At the r2SCAN level, largely disordered AlSc on an amorphous HfO2 substrate, interfacial oxygen 2 nm⁻² (remark: a learned potential made the glass) shows a vacuum WF of the gate electrode with the dielectric removed of 3.285 eV and a work of separation with slabs frozen at the interface geometry of 3.994 J m⁻².
According to r²SCAN+rVV10, monolayer SnS on Mo(111) (remark: the sheet didn't stay whole) has an unrelaxed interfacial cleavage energy of 3.598 J m⁻², an interlayer distance of 1.442 Å, a WF of the contact of 4.089 eV and a sheet-induced vacuum level shift of -0.199 eV.